Task: estimate the r2SCAN meta-GGA result for Sr6Cu2Sn7 (C2/m) (remark: metallic, and in good metals electrons carry most of the heat).
Answer: Pugh's ratio B/G 1.55, longitudinal wave velocity 3.76 km/s, shear wave velocity 2.22 km/s, mean sound speed 2.46 km/s, Debye temperature 235 K and minimum phonon thermal conductivity 0.47 W/mK

Task: estimate the r2SCAN meta-GGA result for La2CuIn2 (C2/m).
Answer: density of states at the Fermi energy 0.87 per eV per atom

Q: What does r2SCAN meta-GGA give for LaMnInS3 (Pnma)?
A: The DOS effective mass md* of the conduction band is 5.0 mₑ, the conduction band effective density of states Nc at 300 K is 2.8e+20 cm^-3, the energy offset of the next same-spin conduction band is 0.00 eV, the hole effective mass mh* is 2.2 mₑ, the valence band DOS mass is 3.0 mₑ and the effective valence band density of states (300 K) is 1.3e+20 cm^-3.

Task: estimate the r2SCAN meta-GGA result for TaNi6Zn (P-6m2).
Answer: CIELAB lightness 82, a* (CIELAB colour) 2, b* value 2 and CIE 1976 a,b chroma 3

Q: What does r2SCAN+U give for Li2VF6 (P4_2/mnm)?
A: The separation of the two highest valence bands in the VBM spin channel is 0.00 eV and the absolute energy difference between the majority- and minority-spin VBMs is 2.32 eV.

Task: estimate the HSE06 hybrid DFT result for NaBiCu2O4 (P4/nmm).
Answer: computed electronic band gap 2.7 eV

Task: estimate the r2SCAN meta-GGA result for CsNF6 (R-3m).
Answer: energy above the convex hull 235 meV per atom, cohesive energy of the solid 2.16 eV/atom and density ρ 3.38 g/cm³

Task: estimate the r2SCAN meta-GGA result for LaMg3Rh8 (R3m).
Answer: mean atomic volume 17 A^3/atom

Task: estimate the r2SCAN+rVV10 result for Cs2Li2NpS4 (C2/m).
Answer: elastic tensor component C11 72.3 GPa, elastic tensor component C12 16.9 GPa, elastic tensor component C13 23.2 GPa, elastic tensor component C22 75.4 GPa, elastic tensor component C23 22.0 GPa and elastic tensor component C33 59.1 GPa

Task: estimate the HSE06 hybrid DFT result for Bi4GeS7 (Cm).
Answer: computed minimum direct band gap 1.31 eV, computed band gap in the presence of spin-orbit coupling 0.57 eV and computed lowest direct bandgap including spin-orbit interaction 0.66 eV

Q: What does r2SCAN meta-GGA give for CeZr7O16 (P1)?
A: The energy above the convex hull is 31 meV per atom, the cohesive energy of the solid is 7.43 eV/atom and the density ρ is 5.89 g/cm³.

Q: What does r2SCAN meta-GGA give for Ca2Rh5B2Bi (P4/mbm)?
A: The bare plasma frequency ωpl is 2.79 eV, the vF,rms is 3.32 ×10⁵ m/s, the ρ·λ is 24.1 ×10⁻¹⁶ Ω m², the min. plasma freq. is 2.61 eV, the maximum plasma frequency is 3.14 eV and the resistivity × MFP along the best axis is 17.8 ×10⁻¹⁶ Ω m².

Task: estimate the HSE06 hybrid DFT result for PrNdS2F2 (P4mm) (remark: 4f levels left out).
Answer: computed electronic band gap 2.2 eV

Task: estimate the r2SCAN+rVV10 shifted to the HSE06 gap result for C5H7N3 (P212121).
Answer: optical absorption edge at 1 μm⁻¹ (direct transitions only) 4.39 eV, computed onset energy in excess of the band gap Eg 0.09 eV, optical absorption edge at 10 μm⁻¹ (direct transitions only) 4.47 eV, optical absorption coefficient for vertical transitions at a wavelength of 589 nm 0.00 per μm and photovoltaic efficiency limit of a 0.5 μm film from direct optical transitions 0.0 %

Q: What does r2SCAN meta-GGA give for Zr3CoAl2C (Fd-3m)?
A: The mean atomic volume is 16 A^3/atom.

Q: What does r2SCAN meta-GGA give for LaPdCu4 (F-43m)?
A: The average Bader charge of La is 1.40 e, the average Bader charge of Pd is -0.63 e and the average Bader charge of Cu is -0.19 e.

Q: What does HSE06 hybrid DFT give for Tl3CoBr5 (I4/mcm)?
A: The computed electronic band gap is 3.2 eV.

Q: What does r2SCAN meta-GGA give for Y5Rh15B4 (P4/mmm)?
A: The density of states at the Fermi energy is 0.72 per eV per atom.

Task: estimate the r2SCAN meta-GGA result for BaCu2GaSn (P4/nmm).
Answer: spectral extent of optical hyperbolicity 0.00 eV and mean imaginary part of the interband dielectric function from 800 to 2500 nm 37

Task: estimate the r2SCAN meta-GGA result for Sc6ReO12 (R-3).
Answer: DOS effective mass md* of the conduction band 11 mₑ, conduction band effective density of states Nc at 300 K 8.7e+20 cm^-3, energy offset of the next same-spin conduction band 0.00 eV, hole effective mass mh* 43 mₑ, valence band DOS mass 22 mₑ and effective valence band density of states (300 K) 2.6e+21 cm^-3

Task: estimate the r2SCAN meta-GGA result for Li5SbSe4 (Immm).
Answer: nearest-neighbour bond length d(Li–Se) 2.53 Å and nearest-neighbour bond length d(Sb–Se) 2.87 Å

Task: estimate the r2SCAN meta-GGA result for MgZrPt2 (Fm-3m).
Answer: PDOS(EF) of zirconium 4d orbitals per eV per atom of Zr 0.78 and PDOS(EF) of platinum 5d orbitals per eV per atom of Pt 0.30

Q: What does r2SCAN meta-GGA give for Ca3Pt4Zn7 (C2/m)?
A: The bulk resistivity times mean free path along the axis where the product is largest is 28.2 ×10⁻¹⁶ Ω m².

Task: estimate the r2SCAN meta-GGA result for NaCu2HgF8 (I422).
Answer: PDOS(EF) of copper 3d orbitals per eV per atom of Cu 1.21, PDOS(EF) of mercury 5d orbitals per eV per atom of Hg 0.092 and PDOS(EF) of fluorine 2p orbitals per eV per atom of F 0.34